First-principles data

GLLB-SC predicts that ordered Hf0.5Zr0.5O2 (space group Pc) has a hole effective mass (harmonic mean over directions) of 2.175 mₑ.

DFT (PBEsol) predicts that AlYO3 (space group P3m1) has a hole effective mass (harmonic mean over directions) of 1.360 mₑ.

DFT (PBE) predicts that CdMnS2 (space group C2/m) has a hole effective mass (harmonic mean over directions) of 0.518 mₑ and a largest local magnetic moment (spin contribution) of 4.240 μB.

DFT (PBEsol) predicts that Cd3Zn2S3Se2 (space group Cm) (+3.38% shear strain between [001] and [010]) has a hole effective mass (harmonic mean over directions) of 0.255 mₑ, a strain energy per atom of 1.510 meV/atom and a τ of 0.612 GPa.

rev-vdW-DF2 gives Sn4S2SeTe (space group Pm) ((100)-plane biaxial strain: -0.5%) a hole effective mass (harmonic mean over directions) of 0.590 mₑ, a strain energy per atom of 0.220 meV/atom and an average of the two in-plane principal stresses (tension taken as positive) of -0.234 GPa.

DFT-LDA predicts that Sc2BiAlO6 (space group R3) has a hole effective mass (harmonic mean over directions) of 5.834 mₑ.

DFT (r2SCAN) gives NaCuTe (space group P4/nmm) a hole effective mass (harmonic mean over directions) of 0.353 mₑ.

DFT-LDA gives LaYAl2O6 (space group R32) a hole effective mass (harmonic mean over directions) of 0.982 mₑ.

r2SCAN+rVV10 predicts that InBN2 (space group P-62m) (remark: doubtful) has a hole effective mass (harmonic mean over directions) of 0.696 mₑ.

mBJ predicts that Li2HfWO6 (space group R3) has a hole effective mass (harmonic mean over directions) of 2.857 mₑ.

LAK predicts that La2ScAlO6 (space group Fm-3m) (remark: doubtful) has a hole effective mass (harmonic mean over directions) of 1.045 mₑ.

DFT-LDA predicts that Sc2Ge2S5 (space group P-3m1) has a hole effective mass (harmonic mean over directions) of 0.465 mₑ, a Hill-averaged shear modulus G_H of 30.68 GPa, a Hill Young's modulus E_H of 77.46 GPa, a stiffness matrix element C11 of 128.9 GPa and a stiffness matrix element C12 of 34.76 GPa.

WC predicts that rock-salt LiCl (space group Fm-3m) (remark: doubtful) has a hole effective mass (harmonic mean over directions) of 1.109 mₑ.

rev-vdW-DF2 gives ScGe2SbSe5 (space group P3m1) ((0001)-plane biaxial strain: -0.75%) a hole effective mass (harmonic mean over directions) of 0.835 mₑ, a strain energy per atom of 0.939 meV/atom and an average of the two in-plane principal stresses (tension taken as positive) of -0.792 GPa.

AM05 gives Ba3CaTa2O9 (space group P6_3/mmc) a hole effective mass (harmonic mean over directions) of 2.463 mₑ.

PW91 predicts that WMoSe2Te2 (space group P-6m2) has a hole effective mass (harmonic mean over directions) of 0.640 mₑ.

Experiment gives unstrained SiC (6H, P63mc) a hole mass of 1 m_e. DFT (PBEsol) gives 6H-SiC ((0001)-plane biaxial strain: +1%) a hole effective mass (harmonic mean over directions) of 0.615 mₑ, a strain energy per atom of 3.720 meV/atom and an average of the two in-plane principal stresses (tension taken as positive) of 5.719 GPa.

WC gives TiGeO4 (space group Pmmm) a hole effective mass (harmonic mean over directions) of 1.625 mₑ.

GLLB-SC predicts that GeSi5 (space group Imm2) (+3.6% shear deformation between [100] and [001]) has a hole effective mass (harmonic mean over directions) of 0.227 mₑ.

DFT (PBE) predicts that CdHfSi2O7 (space group C2) has a hole effective mass (harmonic mean over directions) of 2.622 mₑ.

DFT (r2SCAN) gives KMgNiO6I (space group P312) (+1.2% biaxial strain in the (0001) plane) (remark: doubtful) a hole effective mass (harmonic mean over directions) of 3.770 mₑ.

revTPSS gives KLiTaNbO6 (space group R3) a hole effective mass (harmonic mean over directions) of 1.761 mₑ.

DFT (PBE) predicts that Sc5AlIn2N8 (space group P2) has a hole effective mass (harmonic mean over directions) of 0.510 mₑ.

DFT-LDA predicts that Li2GeS3 (space group Cc) (remark: doubtful) has a hole effective mass (harmonic mean over directions) of 0.767 mₑ.